Calculated properties

4H-silicon carbide in P6_3mc, hexagonal, Si-on-C antisite paired with C-site F, 4H polytype, charge 0, spin 1/2, on the quasi-cubic site of C and the quasi-cubic site of C, about C1 symmetry, nucleus: Si with 4 C at 1.85 to 1.90 Å, 2.97 Å from the atom with the most spin; PBEsol on HSE06 geometries (remark: the isotropic part lacks core polarization); isotropic hyperfine constant a(²⁹Si) -24.1 MHz; anisotropic ²⁹Si hyperfine constant b (A∥ = a + 2b) -0.84 MHz